At the r2SCAN meta-GGA level, an In atom (bonded to 5 O; 3.51 Å from the defect) (the lower in shift of 2 such) at interstitial H (charge +1; as a hydroxyl; nearest metals In at 2.5 Å, In at 2.7 Å, Zn at 2.7 Å, In at 2.9 Å and In at 3.1 Å) in amorphous In-Ga-Zn-O (In:Ga:Zn = 10:1:1) (remark: not checked against measurements; a learned potential made the glass; without the cell's charged background, about 0.2 eV higher per unit of positive charge; with the core hole its sign may differ) shows an In 1s BE shift (initial state only) vs. mean In BE of the defect-free film of -0.07 eV and an In 1s binding energy shift in the initial-state approximation, relative to the same atom without the defect of 0.11 eV.
At the r2SCAN meta-GGA level, an In atom (bonded to 5 O; to 6 O without the defect; 2.52 Å from the defect) at an O vacancy (charge 0; the missing O was bonded to 1 In, 1 Ga and 2 Zn; nearest metals Ga at 1.8 Å, Zn at 1.9 Å, Zn at 2.4 Å, In at 2.5 Å and In at 3.4 Å) in amorphous In-Ga-Zn-O (In:Ga:Zn = 3:1:2) (remark: not checked against measurements; a learned potential made the glass; with the core hole its sign may differ) shows an In 1s BE shift (initial state only) vs. mean In BE of the defect-free film of 0.22 eV and an In 1s binding energy shift in the initial-state approximation, relative to the same atom without the defect of 0.26 eV.